| Crystal | Symmetry | System | measured | Theory | Remark | Theoretical band gap [eV] |
|---|---|---|---|---|---|---|
| In2B2PAsSb2 | Amm2, no. 38 | - | - | PBEsol+D3(BJ) | - | 0.00 |
| intermetallic Nb2Mo5 | I4/mmm, no. 139 | -0.8% uniaxial deformation along [110] | - | DFT-HSE06 | - | 0.00 |
| C2H5F6N2As | P2_1/c, no. 14 | - | - | r²SCAN+D3(BJ) | - | 6.49 |
| NaCd2GaO4 (sodium cadmium gallium oxide) | I-42m, no. 121 | - | - | HSE12 | - | 2.95 |
| intermetallic Zr2Mn3Ga | R-3m, no. 166 | 5 GPa | - | DFT-HSE06 | - | 0.00 |
| In4Ag3CdLa4Mg4 | P-43m, no. 215 | - | - | DFT-r2SCAN | - | 0.00 |
| ZrGe | Pnma | - | band gap 0 eV (metallic, no gap) | OFR2 | - | 0.00 |
| SrFeRuO6 (strontium iron ruthenium oxide) | P312, no. 149 | - | - | DFT-PBEsol | doubtful | 0.00 |
| PbRuO3 (lead ruthenium oxide) | P2_1/m, no. 11 | - | - | r²SCANh | - | 1.10 |
| NbVRu3Si2 | R3m | - | - | SCAN | doubtful: the gap is so narrow that the bands may be crossed or inverted | 0.09 |
| Sb2AsTe | C2/m, no. 12 | ordered P2/m structure with 50% unlike-atom pairs | - | DFT-HSE06 | - | 0.00 |
| ZnCdSn4O6 | Pm | at 5 GPa | - | DFT-PBEsol | - | 0.87 |
| intermetallic FeCo10Ni | Pmm2, no. 25 | 15 GPa | - | DFT-HSE06 | - | 0.00 |
| intermetallic W2Ru2Cu3Ni | Cm, no. 8 | - | - | DFT-HSE06 | - | 0.00 |
| CdSiP2 | I-42d, no. 122 | -1.6% uniaxial deformation along [110] | unstrained CdSiP2 (chalcopyrite, I-42d): band gap 2.2 eV (298 K) | r²SCAN0+SOC | - | 2.87 |
| CS2 | P42/mnm | - | - | HSE06+D3 | - | 4.07 |